formula	symmetry	theory	remark	mean electron mass [electron masses]
rhombohedral AlGeP	R3m, #160	optB88-vdW	-	0.27
tetragonal yttrium lithium fluoride	P4/mmm, #123	TPSS	doubtful	2.08